With r2SCANh, we obtain for triclinic ordered MgSn₀.₅Ge₀.₅As₀.₀₆₂₅P₁.₉₃₇₅ (P1) a calculated electronic band gap Eg with SOC included of 2.33 eV, a density of 3.27 g/cm^3 and an energy above the convex hull of competing phases of 7 meV atom⁻¹. Calculations on Mg15ZnSn16As16P16 (C2) with HSEsol yield a calculated electronic band gap Eg with SOC included of 1.63 eV, a density of 4.09 g/cm^3 and an energy above the convex hull of competing phases of 12 meV atom⁻¹. With HSEsol, we obtain for triclinic ordered AgCuAl₂Te₃.₇₅Se₀.₂₅ (P1) a calculated electronic band gap Eg with SOC included of 1.86 eV, a density of 5.39 g/cm^3 and an energy above the convex hull of competing phases of 11 meV atom⁻¹. Calculations on tetragonal As₈B₁₆P₇Sb (I4̄) with r2SCANh yield a calculated electronic band gap Eg with SOC included of 1.63 eV, a density of 4.46 g/cm^3 and an energy above the convex hull of competing phases of 65 meV atom⁻¹. With r2SCAN's bands with HSE06's correction to the gap (with spin-orbit coupling), we obtain for MgSn2O5 (Cmcm) (temperature: 300, carriers: electrons, doping: 19) a calculated electronic band gap Eg with SOC included of 3.61 eV. With r2SCANh, we obtain for monoclinic AsGa₃Nb₁₂O₃₆ (Cm) a calculated electronic band gap Eg with SOC included of 3.42 eV, a density of 5.12 g/cm^3 and an energy above the convex hull of competing phases of 101 meV atom⁻¹. Calculations on tetragonal Ag₇B₈InO₃₂Zn₁₆ (I4̄2m) with r2SCANh yield a calculated electronic band gap Eg with SOC included of 1.28 eV, a density of 6.27 g/cm^3 and an energy above the convex hull of competing phases of 115 meV atom⁻¹. With r2SCANh, we obtain for triclinic ordered In₀.₀₆₂₅Ga₁.₇₅Al₀.₁₈₇₅O₃ (P1) a calculated electronic band gap Eg with SOC included of 4.11 eV, a density of 5.82 g/cm^3 and an energy above the convex hull of competing phases of 7 meV atom⁻¹. Calculations on rhombohedral ordered Sr₀.₂₅Ca₃.₇₅Al₆O₁₃ (R3m) with HSE06 yield a calculated electronic band gap Eg with SOC included of 5.37 eV. Calculations on monoclinic BeGa₁₆Mg₇Se₁₆Te₁₆ (C2) with HSEsol yield a calculated electronic band gap Eg with SOC included of 2.10 eV, a density of 4.93 g/cm^3 and an energy above the convex hull of competing phases of 37 meV atom⁻¹. Calculations on tetragonal ordered Al₂Ge₀.₁₂₅Si₀.₈₇₅Se (I4̄) with r2SCANh yield a calculated electronic band gap Eg with SOC included of 1.90 eV, a density of 2.96 g/cm^3 and an energy above the convex hull of competing phases of 60 meV atom⁻¹. With r2SCAN+U+rVV10, we obtain for monoclinic Br₁₆Cl₈Mo₇Te (Cm) a calculated electronic band gap Eg with SOC included of 1.21 eV. Calculations on tetragonal ordered Al₂GeSe₀.₀₆₂₅S₀.₉₃₇₅ (P4̄) with r2SCANh yield a calculated electronic band gap Eg with SOC included of 1.92 eV, a density of 3.06 g/cm^3 and an energy above the convex hull of competing phases of 37 meV atom⁻¹. With r2SCANh, we obtain for tetragonal Ga₁₆Ge₈N₃₂PbZn₇ (I4̄2m) a calculated electronic band gap Eg with SOC included of 1.23 eV, a density of 6.34 g/cm^3 and an energy above the convex hull of competing phases of 62 meV atom⁻¹. With HSE06, we obtain for monoclinic ordered Gd₃Ta₀.₂₅Nb₀.₇₅O₇ (C2/m) a calculated electronic band gap Eg with SOC included of 4.24 eV. Calculations on PrY11In12S36 (Pm) with HSE06+D3 (remark: 4f levels left out) yield a calculated electronic band gap Eg with SOC included of 3.02 eV. Calculations on triclinic In₁₆O₄₀SnSr₁₅ (P1) with r2SCANh yield a calculated electronic band gap Eg with SOC included of 2.13 eV, a density of 5.79 g/cm^3 and an energy above the convex hull of competing phases of 72 meV atom⁻¹. With HSE06, we obtain for monoclinic Ag₃Ir₄LiO₃₂S₈ (C2/m) a calculated electronic band gap Eg with SOC included of 3.60 eV, a density of 4.98 g/cm^3 and an energy above the convex hull of competing phases of 7 meV atom⁻¹. Calculations on tetragonal Ag₃Al₈Cu₄RbTe₁₆ (I4̄) with HSEsol yield a calculated electronic band gap Eg with SOC included of 1.76 eV, a density of 5.17 g/cm^3 and an energy above the convex hull of competing phases of 75 meV atom⁻¹. With HSE06, we obtain for Ag16GaAl7B8O32 (I-4) a calculated electronic band gap Eg with SOC included of 2.33 eV, a density of 6.12 g/cm^3 and an energy above the convex hull of competing phases of 67 meV atom⁻¹. Calculations on triclinic InLa₈O₂₄Sc₇ (P1̄) with HSE06 yield a calculated electronic band gap Eg with SOC included of 5.94 eV, a density of 5.99 g/cm^3 and an energy above the convex hull of competing phases of 1 meV atom⁻¹. With HSE06, we obtain for cubic ordered BaZr₀.₇₅Ti₀.₂₅O₃ (Im3̄m) a calculated electronic band gap Eg with SOC included of 4.11 eV. With r2SCANh, we obtain for BiGa7Nb8O32 (Cm) a calculated electronic band gap Eg with SOC included of 3.62 eV, a density of 5.28 g/cm^3 and an energy above the convex hull of competing phases of 41 meV atom⁻¹. With r2SCANh, we obtain for CdTi8Sn15O32 (Cm) a calculated electronic band gap Eg with SOC included of 1.85 eV, a density of 5.49 g/cm^3 and an energy above the convex hull of competing phases of 47 meV atom⁻¹.